amorphous indium gallium oxide with an atomic In:Ga ratio of 3:1, In atom (bonded to 6 O; 3.91 Å from the defect) at an O vacancy holding two H (charge +2; as one H on metal and a hydroxyl; the missing O was bonded to 1 In and 2 Ga; nearest metals Ga at 1.7 Å, Ga at 2.2 Å, In at 2.4 Å, In at 3.2 Å and Ga at 3.4 Å) by r²SCAN (remark: not checked against measurements; a learned potential made the glass; includes a lasting rearrangement of the glass; without the cell's charged background, about 0.2 eV higher per unit of positive charge; with the core hole its sign may differ) → In 1s binding energy shift in the initial-state approximation, relative to the In mean in the pristine film -0.47 eV, ΔEB(In 1s, initial state) with respect to the same site in the defect-free cell 0.18 eV
amorphous indium zinc oxide with an atomic In:Zn ratio of 1:3, In atom (bonded to 6 O; 2.98 Å from the defect) at interstitial H (charge -1; as a hydroxyl; nearest metals Zn at 2.2 Å, In at 2.4 Å, Zn at 2.5 Å, In at 2.6 Å and Zn at 2.6 Å) by r²SCAN (remark: not checked against measurements; a learned potential made the glass; it may ionize in a larger cell; metals trap two of the electrons, and in HSE06 such forms are almost never as stable as charge +1; includes a lasting rearrangement of the glass; without the cell's charged background, about 0.2 eV higher per unit of positive charge; with the core hole its sign may differ) → In 1s binding energy shift in the initial-state approximation, relative to the In mean in the pristine film -0.30 eV, ΔEB(In 1s, initial state) with respect to the same site in the defect-free cell -0.08 eV